{"compound": "amorphous InGaZnO4 (cooled at 270 K/ps)", "system": "O atom (bonded to 2 In and 2 Zn at 1.98 to 2.26 Å), defect-free, quenched sample 2", "method": "r²SCAN", "remark": "such values missed their lab check; a learned potential made the glass", "C_Q (e²qQ/h) of ¹⁷O [MHz]": 3.44, "quadrupolar asymmetry": 0.66}